| compound | space group | system | method | E_strained − E_unstrained [meV/atom] | average in-plane normal stress (+ tensile, − compressive) [GPa] |
|---|---|---|---|---|---|
| cubic ordered In0.75Ga0.25N | P-43m | +1.5% (001) biaxial strain | LAK | 2.872 | 2.314 |
| BPO4 | P1 | -3% biaxial strain in the (001) plane, other dimensions held | PET-MAD-S 1.6 (machine-learned potential) | 10.45 | -6.007 |